| Compound | Space group | System | Functional | Remark | Result |
|---|---|---|---|---|---|
| MoS5SeW2 | - | S_W⁰ (next to 5 S and 1 Se) in a sheet, 27 atoms/cell | HSE06@PBE | doubtful | electron affinity 4.69 eV |
| monoclinic O2Zr | - | Li_i⁰, Zr-rich limit, 24-atom supercell | r2SCAN | - | formation energy 1.03 eV |
| H6LaO6Y | P-6 | v_H⁰ (site 2 of 2), 28 atoms/cell | PBEsol | - | net spin moment of the cell 1 μB; largest spin moment on one atom 0.632 μB |
| AgSe(110) surface | F-43m | 12.4 Å thick film | PBE | doubtful: it includes the strain energy of another functional's geometry | surface energy 0.27 J/m² |
| BrCl4Na4Tl | R-3m | - | PBE | - | mean electron effective mass 1.07 electron masses |
| HfO6Pb2Zr | R3m | v_O⁰ (3-fold site), 30 atoms/cell | PBE | - | mean outward shift of the defect site's first shell of neighbours -0.018 Å; largest shift of a host atom 0.442 Å |
| Ba2CaO12SrZr4 | I4/mmm | - | HSE06@PBE | - | computed band gap 5.10 eV |
| Y2TaNbO8 | P1 | - | MACE-MPA-0 (machine-learned potential) | - | bulk modulus 145 GPa |